Simulation summary

Compound  System  Theory  Remark  Core-level B 1s binding-energy shift (relative to B bonded to 3 Cl in gaseous BCl3) [eV]
p(2×2) asymmetric-dimer phase of clean Si0.5Ge0.5(100)  B atom (in BCl2; bonded to 2 Cl, and to Ge of the surface) of reacted BCl3 (split into BCl2 (on Ge) and Cl (on Si)), coverage 0.82 per nm²  PBEsol ΔSCF on r2SCAN+rVV10 geometries  not checked against measurements; one random arrangement of the alloy; other products may be lower; less sure, as electrons probably drifted into a level that the hole pulls down  -3.70